Calculated properties

[r²SCAN] V2Co3B2 [Cmmm]: plasma frequency = 3.44 eV, rms Fermi velocity = 2.80 ×10⁵ m/s, resistivity times mean free path = 13.5 ×10⁻¹⁶ Ω m², lowest plasma frequency = 2.83 eV, highest plasma frequency = 3.81 eV, resistivity times mean free path along best axis = 11.3 ×10⁻¹⁶ Ω m²
[r²SCAN] Au3Hf2Ir [P4mm, #99]: plasma frequency = 3.54 eV, rms Fermi velocity = 4.47 ×10⁵ m/s, resistivity times mean free path = 18.4 ×10⁻¹⁶ Ω m², lowest plasma frequency = 2.20 eV, highest plasma frequency = 4.05 eV, resistivity times mean free path along best axis = 14.5 ×10⁻¹⁶ Ω m²
[r²SCAN] Pt4Ru2W [C2/m, #12]: electrons per atom (filled shells, W 5d) = 4.7, band centre from the Fermi level (filled shells, W 5d) = -3.52 eV, electrons per atom (filled shells, Ru 4d) = 7.2, band centre from the Fermi level (filled shells, Ru 4d) = -2.90 eV, electrons per atom (filled shells, Pt 5d) = 8.9, band centre from the Fermi level (filled shells, Pt 5d) = -3.98 eV
[r2SCAN+U] Ag2Co3(P2O7)2 [P-1]: energy above hull = 0.0 meV/atom, density = 4.67 g/cm³